Simulation summary

crystal & case & functional & remark & result \\
\hline
an isolated pair of neutral Y and In atoms & lowest electronic state found, relative to the separate atoms & scalar-relativistic ωB97M-V & not checked against measurements & interaction energy (2.2 Å apart) 2.060 eV; interaction energy (2.4 Å apart) 0.318 eV; interaction energy (2.6 Å apart) -0.538 eV \\
single gas-phase pair of neutral Ar and Sc atoms & ΔE = E$_{pair}$ − ΣE_atom, lowest electronic state identified & scalar-relativistic PBE0 & not checked against measurements & interaction energy (0.5 Å apart) 849.0 eV; interaction energy (0.6 Å apart) 515.5 eV; interaction energy (0.7 Å apart) 329.5 eV; interaction energy (0.8 Å apart) 206.3 eV; interaction energy (0.9 Å apart) 130.3 eV; interaction energy (1 Å apart) 87.22 eV \\